Simulation summary

Q: What does r²SCAN+rVV10 give for a free-standing (111) film of 8 cation layers cut from cubic (Fm-3m) ZrO2 (bare, held to its symmetry) (remark: not checked against measurements; keeps its phase only while its symmetry is held)?
A: The mean nearest-neighbor cation–anion distance in cation layer 1 from the surface (two-face average) is 2.198 angstrom, the mean nearest-neighbor cation–anion distance in cation layer 2 from the surface (two-face average) is 2.195 angstrom, the mean nearest-neighbor cation–anion distance in cation layer 3 from the surface (two-face average) is 2.200 angstrom and the mean nearest-neighbor cation–anion distance in cation layer 4 from the surface (two-face average) is 2.200 angstrom.

Task: estimate the r²SCAN+rVV10 result for an unsupported (101) nanosheet comprising 8 cationic layers of orthorhombic Pca21-HfO2 (polar axis c, at -1.5% biaxial strain, with 1 × (OH⁻ added on the positive face and H⁺ added on the negative face) per 35 Å² cell) (remark: not checked against measurements).
Answer: average bond length d_avg in cation layer 1 counted from the face on the positive side of the polarization 2.063 angstrom, average bond length d_avg in cation layer 2 counted from the face on the positive side of the polarization 2.151 angstrom, average bond length d_avg in cation layer 3 counted from the face on the positive side of the polarization 2.131 angstrom, average bond length d_avg in cation layer 4 counted from the face on the positive side of the polarization 2.121 angstrom, average bond length d_avg in cation layer 5 counted from the face on the positive side of the polarization 2.121 angstrom and average bond length d_avg in cation layer 6 counted from the face on the positive side of the polarization 2.120 angstrom

Task: estimate the r²SCAN+rVV10 result for a slab model of the orthorhombic Pbcn Hf0.5Zr0.5O2 (011) surface (free-standing, 3 cation layers) (indexed on a 4.9 × 5.7 × 5.2 Å cell, Hf and Zr in alternate planes, bare) (remark: not checked against measurements; it may have no barrier to the lower form; only metastable).
Answer: average bond distance in metal layer 1 counting from the face with the higher vacuum energy 1.999 angstrom, average bond distance in metal layer 2 counting from the face with the higher vacuum energy 2.072 angstrom and average bond distance in metal layer 3 counting from the face with the higher vacuum energy 1.997 angstrom